At the PBEsol level, Pd₆TiHf₂Mg₃ (Cmmm, orthorhombic) shows a crystallographic density D_x of 9.289 g/cm^3, a nearest-neighbor distance averaged over all atoms of 2.743 angstrom, a lattice parameter a of 4.512 angstrom, a unit cell dimension b of 13.52 angstrom, a c-axis length of 6.543 angstrom and a mean bond length at the Hf site for 8-fold coordination of 2.757 angstrom.
According to r²SCAN+rVV10, a Ga substitutional on Sn in SnPbS₂ (R3m, rhombohedral) (1 in every 7 substituted) has a substitution energy of 0.5 eV.
According to HSE06, CsFeI4 (P21/c) (remark: not the ground state) has a calculated widest band gap in the vicinity of the Fermi level of 2.056 eV, a calculated energy separation between the highest filled and lowest empty states of 2.056 eV and a max. atomic spin moment m_s of 3.846 Bohr magnetons.
According to r2SCAN, a (010)-oriented surface of Fe₂C (diiron carbide) (Pbcm, orthorhombic) (film 7.3 angstroms in thickness) has a magnetic moment of 1.4 μ_B/atom.
At the BLYP level, La5TlSe2S2 (Cm) (remark: doubtful: it includes the strain energy of another functional's geometry) shows a formation energy per atom of -1.7 eV/atom.
At the r²SCANh level, CdLi₂SiO₄ (Pmn2₁, orthorhombic) shows a calculated widest band gap in the vicinity of the Fermi level of 4.301 eV and a calculated energy separation between the highest filled and lowest empty states of 4.301 eV.
According to HSE06, a Sb substitutional on Cd in CdCuAgSiS₄ (I-4, tetragonal) (1 in every 4 substituted) (remark: doubtful) has a total magnetic moment per cell of 0.500 Bohr magnetons and a max. atomic spin moment m_s of 0.227 Bohr magnetons.
According to r²SCAN+SOC, a (10-10)-oriented Nb₅Ta₄ surface (P-3m1, trigonal) (film 16.1 angstroms in thickness) (remark: doubtful: it includes the strain energy of another functional's geometry) has an E_surf of 2.7 J/m².
According to r2SCAN, a (110)-oriented CrNaK₂H₆ surface (Fm-3m, cubic) (film 11.4 angstroms in thickness) has an E_surf of 0.5 J/m².
According to PBEsol, a Co substitutional on Mn in Ni₅Fe₂Mn (C2/m, monoclinic) (1 in every 4 substituted) has a D(E) averaged from about 0.4 eV below to about 0.4 eV above E_F of 1.025 states/eV per atom, a near-E_F spin polarization of -27.84 %, a total magnetic moment per cell of 44.33 Bohr magnetons and a max. atomic spin moment m_s of 2.904 Bohr magnetons.
At the MACE-MPA-0 (machine-learned potential) level, Al₈Pt₆Si (R-3, rhombohedral) shows a G_H of 68.33 GPa, a VRH-averaged elastic modulus E of 179.8 GPa, a second-order elastic constant C11 of 245.4 GPa, a second-order elastic constant C12 of 118.7 GPa, a second-order elastic constant C13 of 121.3 GPa and a second-order elastic constant C33 of 252.6 GPa.
According to PET-OMAD-S (machine-learned potential), Pt₆Al₆Nb₃Ti (Pmm2, orthorhombic) has a G_H of 79.68 GPa, a VRH-averaged elastic modulus E of 207.1 GPa, a max. Γ phonon freq. (computed cell) of 369.9 cm⁻¹, a mixing energy relative to Nb₂Al₃Pt₃ and Ti₂Al₃Pt₃ in the Pmmn structure of -8.128 meV/atom, a VRH Poisson's ratio of 0.299 and a longitudinal acoustic velocity (polycrystalline average) of 4.984 km s⁻¹.
According to mBEEF, Nb₃TaCu₂Sb₆ (Fmm2, orthorhombic) has a D(E) averaged from about 0.4 eV below to about 0.4 eV above E_F of 0.540 states/eV per atom and a mixing energy relative to CuNb₂Sb₃ and CuTa₂Sb₃ in the P-4m2 structure of -1.323 meV/atom.
According to LDA, a (100)-oriented Co₂LuGe₂ surface (I4/mmm, tetragonal) (film 5.8 angstroms in thickness) has a D(E) averaged from about 0.2 eV below to about 0.2 eV above E_F of 0.873 states/eV per atom.
According to r2SCAN, a Pt substitutional on Ag (13-fold site) in CuAg₂ (P4/nmm, tetragonal) (1 in every 16 substituted) has a lattice parameter a of 2.877 angstrom, a c-axis length of 11.05 angstrom, an average bond length at the dopant site (13 nearest neighbors) of 2.819 angstrom and a volume change per atom of -0.618 %.
At the SOGGA level, the (10-10) surface of Mg3Y3CuSi2 (P-62m) (18.5 Å film) shows a D(E) averaged from about 0.2 eV below to about 0.2 eV above E_F of 0.439 states/eV per atom.